First-principles data

1. melt-quenched amorphous InGaZnO4 (quench rate 270 K/ps), O atom (bonded to 2 Ga and 1 Zn; 3.37 Å from the defect) at an O vacancy (charge +2; the missing O was bonded to 1 In and 2 Zn; nearest metals Zn at 2.6 Å, Zn at 2.7 Å, In at 3.1 Å, Zn at 3.5 Å and Ga at 3.6 Å): LAK on r2SCAN geometries (remark: such values missed their lab check; a learned potential made the glass; includes a lasting rearrangement of the glass; the sign means little, as η is near 1) quadrupole coupling C_Q of ¹⁷O 3.20 MHz